Simulation summary

reaction RuO(dmpd)* → Ru(dmpd)* + O* on Ru(10-11), dmpd: 2,4-dimethylpentadienyl | RPBE//rev-vdW-DF2 (remark: this method puts whole depositions too far uphill) | reaction energy (each species adsorbed separately): -0.35 eV
SiHOH* → OH* + SiH* on Mo(111) | RPBE//rev-vdW-DF2 (remark: not checked against measurements) | reaction energy (each species adsorbed separately): -0.28 eV